Ga₃Ge₂Sc₃Zn in P-62m, no. 189
functional: BEEF-vdW
density of states within about 0.2 eV of the Fermi level: 0.470 states/eV per atom

C₃Cr₂Ta₂ in P-1, no. 2
functional: PBEsol+DMFT
largest lasting moment of a d shell in the paramagnet: 0.217 μB
largest instantaneous moment of a d shell: 1.893 μB